DFT results

[r2SCAN meta-GGA] tetragonal ZnAg₄Cu₂O₈ (space group I4/mmm): electronic density of states near the Fermi level (within about 0.4 eV) = 0.448 states/eV per atom
[HSE12s] tetragonal BiSnCu₂Au₂ (space group I4mm), Zn atom occupying an Au lattice site (Zn_Au) (next to 1 Au, 4 Bi, 4 Cu and 1 Sn), 1 of 10 replaced: electronic density of states near the Fermi level (within about 0.4 eV) = 0.301 states/eV per atom